First-principles data

Task: estimate the DFT (PBE) result for Mn$_{2}$B (space group I4/mcm) (spin-restricted).
Answer: formation energy per atom -0.38 eV/atom
When Mn2B (tetragonal, I4/mcm) is measured, the formation enthalpy is -91.6 kJ/mol (298 K).

Q: What does r²SCAN+rVV10 give for YCo2B2 (space group I4/mmm)?
A: The ρ is 6.51 g/cm³, the cohesion energy is 5.92 eV/atom and the N(E$_{F}$) is 0.30 per eV per atom.

Task: estimate the HSE (33% exact exchange) defect energies in mass action result for CuI with 20% CuBr, doped with 10^16.5 cm⁻³ Li, grown at 240 °C with anion share 0.81.
Answer: log10 of the free hole concentration p in cm⁻³ 19.93

Q: What does r²SCAN+rVV10 give for the (110) facet of ScPd$_{2}$Tl (space group Fm-3m)?
A: The surface energy per unit area is 1.36 J/m².